3C-SiC (F-43m, No. 216), Be-for-Si substitution, 3C polytype, charge -1, spin 1/2, about C3v symmetry, nucleus: Si with 4 C at 1.88 to 1.89 Å, 3.47 Å from the atom with the most spin, mean of 3 alike | PBEsol on HSE06 geometries (remark: the isotropic part lacks core polarization) | isotropic ²⁹Si hyperfine coupling a: 3.08 MHz | axial ²⁹Si hyperfine coupling b (A∥ = a + 2b): -0.23 MHz
Si, defect pair of a substitutional Sn atom and a Co interstitial, charge +1, spin 1, about C2v symmetry, nucleus: Si with 4 Si at 2.35 to 2.36 Å, 4.53 Å from the atom with the most spin, mean of 4 alike | r2SCAN on HSE06 geometries (remark: the isotropic part lacks core polarization) | isotropic ²⁹Si hyperfine coupling a: -4.91 MHz | axial ²⁹Si hyperfine coupling b (A∥ = a + 2b): -0.80 MHz
beta-Si3N4 (P63/m), interstitial Ir, charge +1, spin 1, about S6 symmetry, nucleus: Si with 4 N at 1.71 to 1.76 Å, 2.81 Å from the atom with the most spin, mean of 6 alike | r2SCAN on HSE06 geometries (remark: the isotropic part lacks core polarization) | isotropic ²⁹Si hyperfine coupling a: 0.74 MHz | axial ²⁹Si hyperfine coupling b (A∥ = a + 2b): -0.52 MHz
zinc-blende Si₀.₅Ge₀.₅, Co-for-Si substitution, an ordered alloy, charge -1, spin 1, about Cs symmetry, nucleus: Si with 4 Ge at 2.39 to 2.41 Å, 3.92 Å from the atom with the most spin, mean of 2 alike | DFT-HSE06 (remark: the isotropic part lacks core polarization) | isotropic ²⁹Si hyperfine coupling a: -8.13 MHz | axial ²⁹Si hyperfine coupling b (A∥ = a + 2b): -0.79 MHz